DFT results

Within rev-vdW-DF2, an atomically thin sheet of TiHf2S6 (C2/m) (layer count 2) is found to have an ionization potential (IP) of 6.3 eV.
An atomically thin sheet of gallium monoselenide (GaSe) (biaxial strain ε∥ = -1%) was studied in r²SCAN+SOC, where its ionization potential (IP) equals 6.2 eV.
A sheet of HfZrO3Te (Pmm2) (1 layer) was studied in HSE06@PBE (remark: doubtful), where its ionization potential (IP) equals 5.1 eV.
Within HSE06, an atomically thin sheet of tungsten(IV) telluride (WTe2) is found to have an ionization potential (IP) of 5.0 eV.
Within PBE, an atomically thin sheet of WSSe (remark: doubtful) is found to have an ionization potential (IP) of 5.1 eV.
Within HSE06@PBE, the monoclinic caustic soda(010) surface (P2_1/m) (8.4 Å thick) is found to have an ionization potential (IP) of 5.7 eV.
the Ga2InN3(100) surface (Cmc2_1) (5.0 Å thick) was studied in HSE06@PBE, where its ionization potential (IP) equals 6.7 eV.
Within PBE, the 4H-carborundum(10-10) surface (H-capped slab of thickness 10.7 Å) is found to have an ionization potential (IP) of 5.0 eV.
Within HSE06@PBE, the (11-20) surface of Al2GaP2As (P3m1) (5.9 Å film) is found to have an ionization potential (IP) of 5.9 eV.
the AlGaN2(11-20) surface (R3m) (6.3 Å thick) was studied in PBEsol, where its ionization potential (IP) equals 5.8 eV.
In the lab, GaN (P63mc) shows an ionisation energy of 7.5 eV (p-type; sum of electron affinity and band gap). Within PBEsol, the (10-10) surface of gallium mononitride (GaN) (8.3 Å thick) is found to have an ionization potential (IP) of 5.7 eV.
The (010) surface of Ta2O5 (Pmmn) (13.1 Å film) was studied in HSE06@PBE, where its ionization potential (IP) equals 6.8 eV.
A sheet of AlOCl (Pmmn) (3 layers) was studied in PBE+D3, where its ionization potential (IP) equals 7.9 eV.
Within TPSS, an atomically thin sheet of BiSb3Se2Te4 is found to have an ionization potential (IP) of 5.1 eV.
The (001) surface of SnGe2O6 (C2/c) (5.3 Å film) was studied in PBEsol, where its ionization potential (IP) equals 6.9 eV.
An atomically thin sheet of anhydrous lithium hydroxide (LiOH) (P4/nmm) (1 monolayer) was studied in PBEsol+D3(BJ), where its ionization potential (IP) equals 5.1 eV.
Within PBE, the (11-20) surface of ErTlSeTe (R3m) (4.3 Å film) is found to have an ionization potential (IP) of 5.3 eV.
Within LDA+U, the (11-20) surface of MnZnOTe (P3m1) (7.8 Å film) is found to have an ionization potential (IP) of 5.3 eV.
The (001) surface of LaNbO4 (I41/a) (5.9 Å film) was studied in rev-vdW-DF2, where its ionization potential (IP) equals 6.9 eV.
the Ga3AsSb2(11-20) surface (P3m1) (4.3 Å thick) was studied in PBEsol, where its ionization potential (IP) equals 4.9 eV.
Within r2SCAN, a slab model of the (110) surface of mercury(II) telluride (HgTe) (ca. 7 Å thick) is found to have an ionization potential (IP) of 5.2 eV.
Within r²SCAN+D3(BJ), the (11-20) surface of Li4Cl3Br (R-3m) (9.3 Å film) is found to have an ionization potential (IP) of 6.7 eV.
the alpha-quartz germanium(IV) oxide(0001) surface (7.7 Å thick) was studied in PBE+D3(BJ), where its ionization potential (IP) equals 8.2 eV.
An atomically thin sheet of Ga4SeS3 (Cm) (layer count 2) was studied in PBEsol+D3 (remark: doubtful), where its ionization potential (IP) equals 5.7 eV.